DFT results

Q: What does HSE06 give for the vacancy-Si pair (V_O–Si_Hf) in baddeleyite-type hafnium(IV) oxide?
A: The E_b for Fermi level at the host's own trapped hole's level (positive if bound) is 0.61 eV, the E_b for Fermi energy at mid-gap (positive if bound) is 1.20 eV and the E_b for neutral defects (positive if bound) is 0.84 eV.